Simulation summary

LC-ωPBE-D3(BJ)/SMD//B3LYP-D4 predicts that Si-N bond breaking by H$_3$PO$_4$(aq) plus H$_3$O⁺(aq) in SiCN modeled as a Si(CH$_3$)(NH$_2$)$_2$-NHSiH$_3$ cluster (extra explicit H2O: 3, etchant: 1 mol/L, preassociated, mechanism: associative) (remark: this method missed its lab check) has a Gibbs energy of the product complex relative to the separated reactants (25 °C) of -89.2 kJ/mol.
PBE0-D3(BJ)/SMD//B3LYP-D4 predicts that Ge–O bond cleavage in Ge(OH)$_3$-OGe(OH)$_3$ (a cluster model of GeO$_2$) by F⁻ in aqueous solution (extra explicit waters: 4, etchant: 1 M, mechanism: associative) (remark: this method missed its lab check) has a Gibbs energy of the product complex relative to the separated reactants (25 °C) of 0.2 kJ/mol.